Simulation summary

According to DFT-HSE06, substitutional Ir on the Al site (IrAl) in AlN (charge +1, spin 1/2, about C1 symmetry, nucleus: Ir with 4 N at 1.97 to 2.06 Å, part of the defect and with the most spin) has a net spin on the atom (in its Voronoi cell) of 0.571 electrons, a net s spin on the atom (in its PAW sphere) of 0.026 electrons, a net p spin on the atom (in its PAW sphere) of 0.018 electrons and a net d spin on the atom (in its PAW sphere) of 0.485 electrons.
According to DFT-HSE06, Sr on Hf's site next to Ta on Hf's site in HfZrO4 (Pc) (polar orthorhombic phase, Hf and Zr in alternate (001) planes, charge 0, spin 1/2, about C1 symmetry, nucleus: Hf with 7 O at 2.03 to 2.26 Å, 2.08 Å from the atom with the most spin) (remark: this charge is never the stable one) has a net spin on the atom (in its Voronoi cell) of -0.014 electrons, a net s spin on the atom (in its PAW sphere) of -0.001 electrons, a net p spin on the atom (in its PAW sphere) of -0.001 electrons and a net d spin on the atom (in its PAW sphere) of -0.013 electrons.
According to DD-PBE0 on HSE06 geometries, the F-Sn pair (FO–SnHf) in baddeleyite-type HfO2 (charge 0, spin 1/2, on the O site with 3 Hf at a mean 2.08 Å, about C1 symmetry, nucleus: Sn with 5 O at 2.05 to 2.32 Å and 1 F at 2.34 Å, part of the defect and with the most spin) (remark: this charge is never the stable one) has a net spin on the atom (in its Voronoi cell) of 0.415 electrons.
According to DFT-HSE06, the Al-F pair (AlSi–FO) in HfSiO4 (I41/amd) (charge -1, spin 1/2, about Cs symmetry, nucleus: Si with 4 O at 1.60 to 1.63 Å, 3.64 Å from the atom with the most spin, mean of 2 alike) (remark: this charge is never the stable one) has a net spin on the atom (in its Voronoi cell) of 0.008 electrons, a net p spin on the atom (in its PAW sphere) of 0.003 electrons and a net d spin on the atom (in its PAW sphere) of 0.002 electrons.
At the PBEsol on HSE06 geometries level, the In-Li pair (InGa–LiGa) in β-Ga2O3 (C2/m) (charge -1, spin 1/2, on the Ga site with 4 O at a mean 1.84 Å and the Ga site with 6 O at a mean 2.00 Å, about C1 symmetry, nucleus: Ga with 6 O at 1.92 to 2.07 Å, 1.98 Å from the atom with the most spin) shows a net spin on the atom (in its Voronoi cell) of -0.005 electrons.
According to PBEsol on HSE06 geometries, the As-Sc pair (AsN–ScGa) in GaN (charge +2, spin 1, about Cs symmetry, nucleus: Sc with 4 N at 2.04 to 2.26 Å, 1 As at 2.52 Å and 3 Ga at 2.73 Å, part of the defect, 2.52 Å from the atom with the most spin) has a net spin on the atom (in its Voronoi cell) of 0.010 electrons.
According to r2SCAN on HSE06 geometries, P on Si's site next to a vacancy of Si in 3C-SiC (F-43m) (3C polytype, charge 0, spin 3/2, about Cs symmetry, nucleus: C with 3 Si at 1.84 Å, with the most spin) has a net spin on the atom (in its Voronoi cell) of 0.680 electrons.
According to DFT-HSE06, the As–vacancy pair (E center) (AsGe–VGe) in Ge (at the measured lattice, charge -2, spin 1/2, about Cs symmetry, nucleus: Ge with 4 Ge at 2.45 to 2.46 Å, 4.31 Å from the atom with the most spin, mean of 2 alike) (remark: probably depends on the cell's size; sensitive to the k-mesh) has a net spin on the atom (in its Voronoi cell) of 0.017 electrons, a net s spin on the atom (in its PAW sphere) of 0.001 electrons and a net p spin on the atom (in its PAW sphere) of 0.009 electrons.
At the r2SCAN on HSE06 geometries level, the In-Co pair (In(Si)–Co(i)) in Si (charge 0, spin 1, about C3v symmetry, nucleus: Si with 4 Si at 2.33 to 2.39 Å and 1 Co at 2.46 Å, 2.46 Å from the atom with the most spin, mean of 3 alike) shows a net spin on the atom (in its Voronoi cell) of 0.026 electrons.
According to DFT-HSE06, the Hf-vacancy pair (HfAl–VAl) in corundum (Al2O3) (charge -3, spin 1/2, about C1 symmetry, nucleus: Hf with 6 O at 1.91 to 2.26 Å, part of the defect and with the most spin) has a net spin on the atom (in its Voronoi cell) of 0.670 electrons, a net s spin on the atom (in its PAW sphere) of 0.003 electrons, a net p spin on the atom (in its PAW sphere) of 0.005 electrons and a net d spin on the atom (in its PAW sphere) of 0.644 electrons.
According to PBEsol on HSE06 geometries, the Ge-Hf pair (GeZr–HfZr) in m-ZrO2 (charge +1, spin 1/2, about C1 symmetry, nucleus: Hf with 7 O at 2.02 to 2.26 Å, part of the defect, 2.13 Å from the atom with the most spin) has a net spin on the atom (in its Voronoi cell) of -0.010 electrons.
According to PBEsol on HSE06 geometries, the vacancy-H pair (V(O)–H(i)) in hexagonal La2O3 (P-3m1) (charge -3, spin 1, on the O site with 4 La at a mean 2.39 Å, about C3v symmetry, nucleus: La with 1 H at 2.29 Å and 6 O at 2.39 to 3.01 Å, with the most spin, mean of 3 alike) (remark: not fully relaxed) has a net spin on the atom (in its Voronoi cell) of 0.192 electrons.
According to PBEsol on HSE06 geometries, the As-vacancy pair (AsGa–VGa) in GaAs (charge 0, spin 1/2, about C1 symmetry, nucleus: As with 4 Ga at 2.45 to 2.47 Å, 4.05 Å from the atom with the most spin) (remark: probably depends on the cell's size) has a net spin on the atom (in its Voronoi cell) of 0.036 electrons.
According to r2SCAN on HSE06 geometries, substitutional Mn on the Ga site (MnGa) in GaP (charge 0, spin 2, about C3v symmetry, nucleus: Mn with 4 P at 2.40 to 2.42 Å, part of the defect and with the most spin) has a net spin on the atom (in its Voronoi cell) of 4.229 electrons.
According to DD-PBE0 on HSE06 geometries, the Hf-Hf pair (HfGe–HfGe) in α-quartz GeO2 (P3121) (charge +1, spin 1/2, about C1 symmetry, nucleus: Ge with 4 O at 1.73 to 1.74 Å, 3.36 Å from the atom with the most spin) (remark: a lower, rearranged state exists) has a net spin on the atom (in its Voronoi cell) of -0.001 electrons.